Simulation summary

With PET-OMat-S (machine-learned potential), we obtain for Co4HfZrSi4 (space group C2/m) a lowest Γ-point phonon frequency excluding acoustic modes (imaginary reported as negative) of 97.35 cm^-1.

Calculations on CdMg4O5 (space group Immm, #71) with PBE yield a lowest Γ-point phonon frequency excluding acoustic modes (imaginary reported as negative) of 98.71 cm^-1.

Calculations on Cl3KNa2 (space group Immm, #71) with PBEsol yield a lowest Γ-point phonon frequency excluding acoustic modes (imaginary reported as negative) of 70.41 cm^-1.

Calculations on Fe3Mn2 (space group Immm, #71) with PET-OMat-S (machine-learned potential) yield a lowest Γ-point phonon frequency excluding acoustic modes (imaginary reported as negative) of 110.3 cm^-1.

Calculations on Al2Ga2Sr (space group C2/m, #12) with PBEsol yield a lowest Γ-point phonon frequency excluding acoustic modes (imaginary reported as negative) of 48.02 cm^-1.

With PET-OMat-S+D3(BJ) (machine-learned potential), we obtain for InN5Sc3Y (space group I4mm, #107) a lowest Γ-point phonon frequency excluding acoustic modes (imaginary reported as negative) of 100.7 cm^-1.

With MACE-MPA-0 (machine-learned potential), we obtain for GePd2Si (space group Pmn21, #31) a lowest Γ-point phonon frequency excluding acoustic modes (imaginary reported as negative) of 80.65 cm^-1.

Calculations on Ag2CuSn (space group Pmn21, #31) with PET-MAD-S 1.6 (machine-learned potential) yield a lowest Γ-point phonon frequency excluding acoustic modes (imaginary reported as negative) of 67.42 cm^-1.

Calculations on strontium nitride fluoride (space group R-3m, #166) with PET-MAD-S 1.6 (machine-learned potential) yield a lowest Γ-point phonon frequency excluding acoustic modes (imaginary reported as negative) of 109.0 cm^-1.

Calculations on GaIn3Se4 (space group Pm, #6) with MACE-MPA-0+D3(BJ) (machine-learned potential) yield a lowest Γ-point phonon frequency excluding acoustic modes (imaginary reported as negative) of 18.05 cm^-1.

With PBE, we obtain for Mo5W2 (space group C2/m, #12) a lowest Γ-point phonon frequency excluding acoustic modes (imaginary reported as negative) of 143.1 cm^-1.

With PBE, we obtain for Al3As2P (space group Imm2, #44) a lowest Γ-point phonon frequency excluding acoustic modes (imaginary reported as negative) of 95.96 cm^-1 and a mean electronic dielectric constant ε_∞ of 9.057.

With PBE, we obtain for CdO6Y2Zr (space group P21/c, #14) a lowest Γ-point phonon frequency excluding acoustic modes (imaginary reported as negative) of 19.04 cm^-1 and a mean electronic dielectric constant ε_∞ of 4.660.

With PBE, we obtain for Sr2F3Cl (space group R3m) a lowest Γ-point phonon frequency excluding acoustic modes (imaginary reported as negative) of 65.38 cm^-1.

With PET-OMat-S (machine-learned potential), we obtain for F4FeLi (space group Cmmm, #65) (remark: not the ground state) a lowest Γ-point phonon frequency excluding acoustic modes (imaginary reported as negative) of 33.16 cm^-1.

Calculations on Hf2S8TiZr (space group C2/m, #12) with MACE-MPA-0+D3(BJ) (machine-learned potential) yield a lowest Γ-point phonon frequency excluding acoustic modes (imaginary reported as negative) of 39.21 cm^-1.

Calculations on AsGa2In3P4 (space group Imm2, #44) with PBEsol yield a lowest Γ-point phonon frequency excluding acoustic modes (imaginary reported as negative) of 49.96 cm^-1.

With PBE, we obtain for GeNi2Si (space group Pmc21, #26) a lowest Γ-point phonon frequency excluding acoustic modes (imaginary reported as negative) of 122.0 cm^-1.

With PBEsol, we obtain for Cd2S3Se2Zn3 (space group R3m, #160) a lowest Γ-point phonon frequency excluding acoustic modes (imaginary reported as negative) of 28.41 cm^-1.

With EAM (force field), we obtain for AgCo3 (space group Pmmn, #59) a lowest Γ-point phonon frequency excluding acoustic modes (imaginary reported as negative) of 90.40 cm^-1.

Calculations on AlMnNiPd (space group P4mm, #99) with PET-OMat-S (machine-learned potential) yield a lowest Γ-point phonon frequency excluding acoustic modes (imaginary reported as negative) of 124.8 cm^-1.

Calculations on HfN2TiZr2 (space group Amm2, #38) with PET-OMAD-S (machine-learned potential) yield a lowest Γ-point phonon frequency excluding acoustic modes (imaginary reported as negative) of -87.03 cm^-1.

Calculations on CuIn4Li (space group I422, #97) with PBE yield a lowest Γ-point phonon frequency excluding acoustic modes (imaginary reported as negative) of 57.41 cm^-1.

Calculations on CdMgS5Zn3 (space group R3m, #160) with PET-OMat-S (machine-learned potential) yield a lowest Γ-point phonon frequency excluding acoustic modes (imaginary reported as negative) of 37.65 cm^-1.